Calculated properties

Crystal & Functional & W$_{ad}$ (unrelaxed) [J/m2] & Interlayer distance [Å] & Contact work function [eV] & Change in vacuum level upon adsorption of the 2D material [eV] \\
\hline
CoSi$_2$(111)/ML GaS contact & r2SCAN+rVV10 & 0.274 & 3.36 & 5.30 & -0.201 \\
TaSe$_2$/ML SnSe$_2$ contact & r2SCAN+rVV10 & 0.258 & 3.40 & 5.60 & -0.0450 \\